Simulation summary

| crystal | space group | system | functional | remark | result |
|---|---|---|---|---|---|
| CdHg5S2Se4 | P1, no. 1 | (001) plane strained biaxially by +1%, remaining dimensions unchanged | r²SCAN | - | frequency of the lowest Γ-point optical mode (negative values denote imaginary frequencies) 20.74 cm-1 |
| HgMg3Mn2S6 | P3m1, no. 156 | - | PBEsol+SOC | not the ground state | net spin moment 0.8 μ_B/atom |
| Mg2CdZnTe4 | P-4m2 | +3% biaxial strain in the (110) plane | r²SCAN | - | theoretical smallest direct gap 1.836 eV |
| AlIrO4 | Cmmm, no. 65 | - | PBEsol | - | mean atomic volume 10 Å3/atom |
| AlIn3N3P | P3m1, no. 156 | - | PBEsol | - | frequency of the lowest Γ-point optical mode (negative values denote imaginary frequencies) 55.52 cm-1 |
| Mo4Nb2W | R3m, no. 160 | - | PBEsol | - | resistivity ρ at 300 K 6 micro-ohm cm |
| Y2NiPtC | P4/mmm | - | optB86b-vdW | - | E_form -0.7 eV per atom |
| BInIrNi2 | P4/mmm, no. 123 | - | PBEsol | - | DOS near E_F (about ±0.4 eV) 0.468 states/eV per atom |